First-principles data

1. Sc2TiO5 in Pnma: r2SCAN ε∞ (r2SCAN) 5.91
2. Ti8O13 in R-3: r2SCAN ε∞ (r2SCAN) 23.71